Relaxed structures from a DFT study of Ge on In's site at the In core of the Lomer edge dislocation in InP (F-43m)

They can include metastable forms and reference structures, such as a clean host or a free molecule. Learned potentials proposed many of the starting structures, and made any amorphous part.

The defect in the dipole's cell (GeIn279P280, charge +1), relaxed in r2SCAN:
560
Lattice="20.6708 -20.9767 -2.0937 20.6722 20.9767 2.0832 0 0 16.707" pbc="T T T"
P 11.021 -5.437 -0.151
In 20.7 -18.761 -0.005
P 22.861 -17.262 -0.007
P 18.727 -17.206 -0.005
In 21.264 -12.776 -0.005
In 25.399 -12.808 -0.006
In 17.207 -12.643 -0.002
In 13.133 -12.452 -0.004
P 27.555 -11.352 -0.007
P 23.349 -11.266 -0.006
P 19.284 -11.203 -0.004
P 11.022 -11.1 -0.001
P 15.228 -11.093 -0.001
In 8.951 -6.886 -0.043
In 13.092 -6.886 -0.045
In 17.205 -6.841 -0.003
In 21.205 -6.741 -0.006
In 25.359 -6.737 -0.007
In 29.583 -6.653 -0.007
In 33.805 -6.653 -0.008
P 6.919 -5.438 0.008
P 15.125 -5.437 0.005
P 19.127 -5.224 -0.007
P 23.238 -5.224 -0.006
P 27.416 -5.175 -0.007
P 35.972 -5.176 -0.009
P 31.694 -5.061 -0.008
In 9.659 -1.25 0.001
In 12.387 -1.25 0.003
In 1.565 -0.766 0.001
In 5.72 -0.847 0.007
In 16.325 -0.847 0.004
In 20.48 -0.766 -0.004
In 24.688 -0.734 -0.006
In 38.7 -0.734 -0.01
In 28.969 -0.647 -0.008
In 34.419 -0.647 -0.009
P 20.226 -20.205 2.084
In 23.124 -15.787 2.082
In 19 -15.74 2.084
P 21.111 -14.251 2.082
P 25.285 -14.322 2.079
P 17.114 -14.075 2.086
In 19.298 -9.757 2.084
In 23.366 -9.764 2.082
In 27.55 -9.801 2.082
In 11.022 -9.686 2.078
In 15.199 -9.666 2.07
P 8.947 -8.28 2.058
P 13.097 -8.28 2.055
P 17.272 -8.255 2.086
P 25.453 -8.258 2.081
P 21.315 -8.221 2.082
P 29.622 -8.209 2.081
In 11.021 -4.103 2.054
In 7.045 -4.019 2.097
In 14.999 -4.019 2.095
In 18.909 -3.766 2.086
In 23.022 -3.739 2.083
In 27.265 -3.663 2.082
In 36.123 -3.663 2.08
In 31.694 -3.511 2.081
P 9.057 -2.582 2.086
P 12.986 -2.584 2.087
P 5.245 -2.279 2.091
P 16.798 -2.279 2.087
P 20.888 -2.219 2.084
P 25.05 -2.205 2.083
P 38.337 -2.205 2.079
P 29.366 -2.114 2.081
P 34.022 -2.115 2.08
In 8.513 1.988 2.079
In 13.531 1.988 2.077
In 4.211 2.179 2.088
In 17.834 2.179 2.083
In 22.016 2.215 2.083
In 26.105 2.252 2.082
In 37.283 2.252 2.079
In 29.917 2.76 2.081
In 33.47 2.76 2.08
P 11.022 3.196 2.082
P 6.469 3.594 2.079
P 15.576 3.593 2.076
P 19.855 3.715 2.082
P 23.989 3.771 2.083
P 27.811 4.074 2.082
P 35.577 4.074 2.08
P 31.694 4.474 2.081
In 8.945 8.007 2.087
In 13.1 8.007 2.086
In 17.318 8.168 2.084
In 21.453 8.201 2.083
In 25.51 8.334 2.084
In 29.583 8.525 2.081
P 11.023 9.603 2.086
P 15.161 9.625 2.085
P 19.367 9.71 2.084
P 23.432 9.774 2.083
P 27.489 9.884 2.084
In 25.511 14.136 2.083
In 17.358 14.239 2.084
In 21.511 14.236 2.082
P 19.478 15.753 2.083
P 23.589 15.753 2.081
P 11.022 -5.523 4.144
In 20.698 -18.759 4.173
P 22.858 -17.26 4.171
P 18.724 -17.203 4.174
In 21.262 -12.776 4.171
In 25.4 -12.813 4.17
In 17.197 -12.631 4.168
In 13.13 -12.44 4.17
P 27.556 -11.354 4.169
P 23.35 -11.269 4.17
P 19.282 -11.202 4.172
P 11.022 -11.082 4.169
P 15.22 -11.073 4.161
In 8.951 -6.907 4.172
In 13.093 -6.907 4.169
In 17.2 -6.833 4.174
In 21.209 -6.744 4.171
In 25.362 -6.739 4.17
In 29.584 -6.654 4.169
In 33.804 -6.654 4.168
P 6.926 -5.437 4.178
P 15.118 -5.438 4.177
P 19.134 -5.229 4.173
P 23.243 -5.226 4.171
P 27.418 -5.176 4.17
P 35.97 -5.177 4.168
P 31.694 -5.062 4.169
In 9.653 -1.229 4.178
In 12.392 -1.23 4.178
In 1.561 -0.765 4.177
In 5.718 -0.845 4.179
In 16.326 -0.845 4.175
In 20.484 -0.765 4.173
In 24.691 -0.733 4.171
In 38.697 -0.733 4.167
In 28.97 -0.646 4.17
In 34.418 -0.646 4.168
P 7.936 0.609 4.174
P 14.108 0.609 4.172
P 3.749 0.736 4.176
P 18.295 0.736 4.172
P 22.49 0.772 4.172
P 26.703 0.832 4.171
P 36.685 0.832 4.168
P 30.577 1.38 4.17
P 32.81 1.38 4.17
In 11.023 4.798 4.173
In 6.659 5.092 4.171
In 15.386 5.091 4.168
In 19.592 5.19 4.171
In 23.716 5.237 4.172
In 27.697 5.509 4.17
In 35.69 5.508 4.169
In 31.694 5.827 4.169
P 8.922 6.435 4.173
P 13.123 6.435 4.172
P 17.43 6.654 4.17
P 21.605 6.725 4.171
P 25.601 6.902 4.172
P 29.59 7.138 4.171
P 33.798 7.138 4.17
In 11.023 11.166 4.175
In 15.167 11.176 4.173
In 19.351 11.213 4.172
In 23.418 11.22 4.171
In 27.518 11.311 4.156
P 17.264 12.718 4.172
P 25.445 12.722 4.172
P 13.094 12.768 4.174
P 21.401 12.756 4.17
In 19.694 17.238 4.173
In 23.807 17.211 4.174
P 21.829 18.758 4.172
P 27.496 9.903 6.247
P 20.226 -20.206 6.26
In 23.122 -15.786 6.26
In 18.993 -15.731 6.26
P 25.284 -14.322 6.261
P 21.11 -14.25 6.26
P 17.108 -14.062 6.261
In 19.301 -9.756 6.26
In 23.368 -9.765 6.258
In 27.551 -9.802 6.257
In 11.022 -9.685 6.262
In 15.215 -9.684 6.261
P 8.927 -8.309 6.263
P 13.117 -8.309 6.261
P 17.275 -8.255 6.261
P 25.455 -8.259 6.258
P 21.319 -8.222 6.259
P 29.623 -8.21 6.257
In 11.022 -4.129 6.262
In 7.054 -4.015 6.263
In 14.991 -4.016 6.261
In 18.908 -3.764 6.26
In 23.023 -3.74 6.259
In 27.266 -3.663 6.258
In 36.122 -3.663 6.256
In 31.694 -3.511 6.257
P 9.069 -2.585 6.262
P 12.975 -2.586 6.263
P 5.248 -2.28 6.264
P 16.796 -2.28 6.261
P 20.888 -2.22 6.26
P 25.051 -2.206 6.259
P 38.336 -2.206 6.255
P 29.366 -2.115 6.258
P 34.022 -2.115 6.256
In 8.506 2.004 6.263
In 13.538 2.004 6.262
In 4.208 2.181 6.265
In 17.837 2.181 6.26
In 22.018 2.218 6.261
In 26.106 2.255 6.26
In 37.281 2.254 6.256
In 29.918 2.762 6.258
In 33.469 2.762 6.258
P 11.022 3.2 6.263
P 6.46 3.603 6.264
P 15.584 3.603 6.261
P 19.858 3.717 6.26
P 23.991 3.774 6.262
P 27.812 4.077 6.26
P 35.576 4.077 6.258
P 31.694 4.477 6.259
In 8.945 8.003 6.263
In 13.1 8.003 6.262
In 17.316 8.163 6.26
In 21.454 8.201 6.259
In 25.519 8.346 6.254
In 29.586 8.537 6.255
P 11.023 9.6 6.262
P 15.161 9.622 6.261
P 19.366 9.707 6.26
P 23.434 9.775 6.259
In 25.517 14.144 6.26
In 17.355 14.238 6.261
In 21.507 14.233 6.26
P 23.582 15.748 6.26
P 19.474 15.751 6.26
In 20.699 -18.76 8.347
P 22.86 -17.262 8.349
P 18.725 -17.204 8.346
In 21.261 -12.775 8.348
In 25.398 -12.808 8.347
P 27.555 -11.352 8.347
P 23.348 -11.266 8.348
P 19.282 -11.201 8.349
In 17.2 -6.834 8.347
In 21.209 -6.744 8.347
In 25.362 -6.739 8.346
In 29.584 -6.654 8.345
In 33.804 -6.654 8.345
P 6.926 -5.437 8.347
P 15.119 -5.438 8.346
P 19.134 -5.229 8.347
P 23.243 -5.226 8.347
P 27.418 -5.176 8.346
P 35.97 -5.177 8.344
P 31.694 -5.062 8.345
In 9.653 -1.229 8.346
In 12.392 -1.23 8.347
In 5.718 -0.846 8.349
In 16.326 -0.845 8.346
In 20.483 -0.765 8.348
In 24.691 -0.734 8.347
In 38.697 -0.734 8.343
In 28.97 -0.647 8.346
In 34.418 -0.647 8.345
P 18.295 0.736 8.348
P 22.49 0.77 8.348
P 26.703 0.831 8.347
P 36.685 0.831 8.344
P 30.577 1.379 8.345
P 32.81 1.379 8.345
In 19.594 5.19 8.349
In 23.723 5.246 8.348
In 27.7 5.515 8.346
In 35.687 5.515 8.345
In 31.694 5.834 8.345
P 21.606 6.727 8.349
P 25.608 6.915 8.347
P 29.591 7.149 8.346
P 33.797 7.149 8.345
In 11.023 11.166 8.35
In 15.166 11.175 8.349
In 19.348 11.211 8.348
In 23.416 11.221 8.347
In 27.502 11.293 8.346
P 17.262 12.717 8.349
P 25.441 12.722 8.347
P 13.094 12.767 8.35
P 21.397 12.754 8.348
In 19.694 17.237 8.348
In 23.809 17.212 8.348
P 21.828 18.757 8.348
In 17.196 -12.63 8.353
In 13.13 -12.439 8.352
P 11.022 -11.081 8.355
P 15.22 -11.073 8.36
In 8.951 -6.907 8.354
In 13.093 -6.907 8.352
P 11.022 -5.524 8.38
In 1.561 -0.765 8.352
P 7.936 0.609 8.353
P 14.108 0.609 8.351
P 3.75 0.736 8.353
In 11.023 4.798 8.352
In 6.658 5.092 8.356
In 15.387 5.092 8.354
P 8.922 6.436 8.353
P 13.123 6.436 8.352
P 17.432 6.655 8.352
P 20.229 -20.206 10.437
In 23.124 -15.785 10.436
In 19 -15.739 10.435
P 21.111 -14.251 10.436
P 25.283 -14.318 10.435
P 17.114 -14.075 10.435
In 19.298 -9.757 10.437
In 23.365 -9.762 10.436
In 27.55 -9.8 10.435
In 11.022 -9.685 10.446
P 17.271 -8.254 10.436
P 25.453 -8.258 10.436
P 21.314 -8.22 10.438
P 29.622 -8.208 10.434
In 7.046 -4.019 10.43
In 14.999 -4.019 10.427
In 18.909 -3.766 10.434
In 23.022 -3.74 10.435
In 27.265 -3.663 10.434
In 36.123 -3.663 10.432
In 31.694 -3.511 10.433
P 9.058 -2.583 10.438
P 12.987 -2.584 10.439
P 5.246 -2.279 10.437
P 16.798 -2.279 10.434
P 20.888 -2.22 10.436
P 25.051 -2.206 10.435
P 38.337 -2.206 10.432
P 29.366 -2.115 10.434
P 34.022 -2.115 10.433
In 8.513 1.988 10.448
In 13.531 1.989 10.446
In 4.211 2.179 10.441
In 17.834 2.179 10.437
In 22.017 2.217 10.435
In 26.106 2.254 10.435
In 37.282 2.254 10.431
In 29.918 2.762 10.433
In 33.47 2.762 10.433
P 11.022 3.197 10.443
P 6.468 3.594 10.448
P 15.576 3.593 10.446
P 19.855 3.715 10.438
P 23.99 3.773 10.434
P 27.812 4.077 10.432
P 35.576 4.076 10.431
P 31.694 4.477 10.431
In 8.945 8.008 10.439
In 13.1 8.007 10.438
In 17.319 8.169 10.438
In 21.455 8.202 10.437
In 25.52 8.347 10.44
In 29.586 8.537 10.437
P 11.023 9.603 10.439
P 15.161 9.625 10.438
P 19.368 9.71 10.438
P 23.435 9.776 10.435
P 27.497 9.904 10.446
In 25.517 14.144 10.433
In 17.355 14.238 10.437
In 21.507 14.233 10.436
P 23.583 15.748 10.435
P 19.474 15.751 10.437
In 15.199 -9.666 10.451
P 8.947 -8.28 10.468
P 13.098 -8.28 10.466
In 11.022 -4.104 10.47
In 20.7 -18.76 12.525
P 22.861 -17.261 12.524
P 18.727 -17.205 12.524
In 21.264 -12.775 12.525
In 25.399 -12.807 12.524
In 17.207 -12.643 12.524
In 13.133 -12.452 12.526
P 27.555 -11.351 12.523
P 23.349 -11.265 12.524
P 19.284 -11.203 12.525
P 11.022 -11.1 12.525
P 15.228 -11.093 12.523
In 17.205 -6.841 12.525
In 21.205 -6.741 12.526
In 25.359 -6.737 12.524
In 29.583 -6.653 12.523
In 33.805 -6.653 12.522
P 6.919 -5.437 12.519
P 15.125 -5.437 12.517
P 19.127 -5.224 12.527
P 23.238 -5.224 12.525
P 27.416 -5.175 12.523
P 35.972 -5.176 12.521
P 31.694 -5.061 12.522
In 9.659 -1.25 12.523
In 12.386 -1.25 12.523
In 1.564 -0.765 12.528
In 5.72 -0.847 12.521
In 16.325 -0.847 12.518
In 20.48 -0.765 12.523
In 24.689 -0.734 12.523
In 38.7 -0.734 12.52
In 28.969 -0.646 12.522
In 34.419 -0.646 12.521
P 7.948 0.587 12.549
P 14.097 0.588 12.547
P 3.754 0.734 12.531
P 18.291 0.734 12.527
P 22.487 0.77 12.524
P 26.701 0.831 12.523
P 36.687 0.831 12.52
P 30.577 1.379 12.521
P 32.81 1.379 12.521
In 11.023 4.805 12.524
In 6.657 5.1 12.528
In 15.388 5.1 12.526
In 19.593 5.191 12.525
In 23.716 5.238 12.523
In 27.698 5.509 12.522
In 35.69 5.508 12.52
In 31.694 5.827 12.521
P 8.921 6.44 12.528
P 13.123 6.44 12.527
P 17.433 6.659 12.526
P 21.605 6.726 12.525
P 25.602 6.902 12.521
P 29.59 7.138 12.52
P 33.798 7.138 12.519
In 11.023 11.168 12.527
In 15.167 11.177 12.527
In 19.352 11.214 12.526
In 23.419 11.22 12.524
In 27.518 11.311 12.537
P 17.264 12.719 12.527
P 25.445 12.723 12.522
P 13.094 12.769 12.527
P 21.402 12.757 12.526
In 19.695 17.237 12.524
In 23.808 17.21 12.522
P 21.829 18.757 12.524
In 8.951 -6.886 12.568
In 13.093 -6.886 12.566
P 11.022 -5.437 12.676
P 20.229 -20.207 14.613
In 23.124 -15.786 14.613
In 19 -15.739 14.613
P 21.111 -14.251 14.613
P 25.283 -14.317 14.612
P 17.115 -14.075 14.614
In 19.303 -9.759 14.614
In 23.368 -9.763 14.613
In 27.55 -9.8 14.612
In 11.022 -9.708 14.615
In 15.227 -9.699 14.615
P 8.924 -8.334 14.616
P 13.12 -8.335 14.614
P 17.276 -8.257 14.615
P 25.454 -8.257 14.612
P 21.317 -8.22 14.613
P 29.622 -8.208 14.611
In 7.082 -4.057 14.617
Ge 11.022 -4.114 14.616
In 14.963 -4.057 14.615
In 18.868 -3.762 14.614
In 23.004 -3.738 14.613
In 27.259 -3.662 14.612
In 36.13 -3.662 14.61
In 31.694 -3.511 14.611
P 9.194 -2.715 14.616
P 12.85 -2.715 14.617
P 5.315 -2.284 14.618
P 16.73 -2.284 14.614
P 20.857 -2.223 14.613
P 25.038 -2.207 14.612
P 38.35 -2.207 14.608
P 29.362 -2.115 14.611
P 34.026 -2.116 14.61
In 8.513 2.015 14.617
In 13.531 2.015 14.615
In 4.211 2.181 14.618
In 17.834 2.181 14.614
In 22.015 2.216 14.613
In 26.105 2.253 14.612
In 37.283 2.253 14.608
In 29.918 2.76 14.61
In 33.47 2.76 14.61
P 11.022 3.209 14.616
P 6.463 3.605 14.617
P 15.582 3.604 14.615
P 19.855 3.716 14.614
P 23.989 3.771 14.612
P 27.811 4.074 14.61
P 35.577 4.074 14.609
P 31.694 4.474 14.609
In 8.946 8.009 14.616
In 13.1 8.009 14.616
In 17.318 8.169 14.614
In 21.453 8.201 14.613
In 25.51 8.334 14.61
In 29.583 8.525 14.611
P 11.023 9.605 14.616
P 15.161 9.626 14.615
P 19.367 9.711 14.614
P 23.433 9.774 14.612
P 27.489 9.884 14.609
In 25.512 14.136 14.61
In 17.358 14.24 14.615
In 21.512 14.236 14.615
P 19.479 15.753 14.614
P 23.59 15.753 14.615
P 7.948 0.587 16.685
P 14.097 0.588 16.683
P 3.753 0.734 16.705
P 18.291 0.734 16.7
P 22.486 0.77 16.7
P 26.701 0.83 16.7
P 36.687 0.83 16.697
P 30.577 1.379 16.699
P 32.81 1.379 16.699
In 11.023 4.805 16.707
In 6.657 5.1 16.706
In 15.388 5.1 16.703
In 19.592 5.191 16.702
In 23.716 5.237 16.701
In 27.696 5.507 16.7
In 35.692 5.507 16.698
In 31.694 5.825 16.699
P 8.921 6.44 16.705
P 13.123 6.44 16.704
P 17.433 6.659 16.703
P 21.605 6.726 16.701
P 25.601 6.903 16.7
P 29.589 7.136 16.699
P 33.799 7.136 16.698
In 11.023 11.168 16.705
In 15.167 11.177 16.704
In 19.349 11.213 16.703
In 23.413 11.218 16.701
In 27.489 11.278 16.7
P 17.263 12.719 16.703
P 25.44 12.72 16.7
P 13.094 12.769 16.704
P 21.399 12.756 16.702
In 19.712 17.239 16.702
In 23.849 17.215 16.701
P 21.86 18.754 16.701
